{"formula": "C15 ZrW2", "xc": "r2SCAN", "Tc with μ* = 0.10 [K]": 0.00, "Tc with μ* = 0.16 [K]": 0.00}
{"formula": "Sc2BC2", "sg": "I4/mmm", "xc": "r2SCAN", "Tc with μ* = 0.10 [K]": 0.25, "Tc with μ* = 0.16 [K]": 0.00}
{"formula": "Mg-Rh-Au-In compound Mg3RhAu2In3", "sg": "P-62m", "xc": "PBEsol + SOC", "Tc with μ* = 0.10 [K]": 0.24, "Tc with μ* = 0.16 [K]": 0.00}
{"formula": "Ti4BN2", "sg": "Cmcm", "xc": "r2SCAN", "Tc with μ* = 0.10 [K]": 0.25, "Tc with μ* = 0.16 [K]": 0.00}
{"formula": "Y-Pd-Zn compound YPdZn", "sg": "P-62m", "xc": "r2SCAN", "Tc with μ* = 0.10 [K]": 3.6, "Tc with μ* = 0.16 [K]": 1.8}
{"formula": "Y3RhZn2", "sg": "Cmmm", "xc": "r2SCAN", "Tc with μ* = 0.10 [K]": 0.45, "Tc with μ* = 0.16 [K]": 0.00}
{"formula": "D019 WIr3", "sg": "P6_3/mmc", "xc": "PBEsol + SOC", "Tc with μ* = 0.10 [K]": 0.48, "Tc with μ* = 0.16 [K]": 0.00}
{"formula": "Sc5As4S", "sg": "Immm", "xc": "r2SCAN", "Tc with μ* = 0.10 [K]": 0.00, "Tc with μ* = 0.16 [K]": 0.00}
{"formula": "Mg-Pd-Bi compound MgPdBi", "sg": "F-43m", "xc": "PBEsol + SOC", "Tc with μ* = 0.10 [K]": 0.00, "Tc with μ* = 0.16 [K]": 0.00}
{"formula": "Sc-Ru-Pt-Ga compound Sc3RuPt2Ga3", "sg": "P-62m", "xc": "r2SCAN", "Tc with μ* = 0.10 [K]": 1.7, "Tc with μ* = 0.16 [K]": 0.47}
{"formula": "La-Pt-Ag-Al compound LaPtAgAl2", "sg": "P4/nmm", "xc": "r2SCAN", "Tc with μ* = 0.10 [K]": 2.1, "Tc with μ* = 0.16 [K]": 0.82}
{"formula": "CsCl-type TaW", "xc": "PBEsol + SOC", "Tc with μ* = 0.10 [K]": 0.49, "Tc with μ* = 0.16 [K]": 0.00}
{"formula": "B33 HfNi", "sg": "Cmcm", "xc": "PBEsol + SOC", "Tc with μ* = 0.10 [K]": 0.30, "Tc with μ* = 0.16 [K]": 0.00}
{"formula": "La2Au3GaAl4", "sg": "P-4m2", "xc": "r2SCAN", "Tc with μ* = 0.10 [K]": 0.28, "Tc with μ* = 0.16 [K]": 0.00}
{"formula": "La-Rh-Sn compound LaRhSn", "sg": "P-62m", "xc": "PBEsol + SOC", "Tc with μ* = 0.10 [K]": 4.7, "Tc with μ* = 0.16 [K]": 2.5}
{"formula": "titanium niobium nitride (Ti7NbN8)", "sg": "Fm-3m", "xc": "r2SCAN", "Tc with μ* = 0.10 [K]": 22, "Tc with μ* = 0.16 [K]": 15}